the isolated neutral N–Ca diatomic system (lowest unrestricted SCF solution located) was studied in scalar-relativistic MP2 (remark: unlike r2SCAN's), where its net number of unpaired spins at a separation of 0.2 Å equals 1 and its net number of unpaired spins at a separation of 0.25 Å equals 1.
Within scalar-relativistic CCSD(T), the isolated neutral Ar–La diatomic system (lowest unrestricted SCF solution located) (remark: unlike r2SCAN's) is found to have a net number of unpaired spins at a separation of 1.2 Å of 3, a net number of unpaired spins at a separation of 3 Å of 1, a net number of unpaired spins at a separation of 3.25 Å of 1 and a net number of unpaired spins at a separation of 3.5 Å of 1.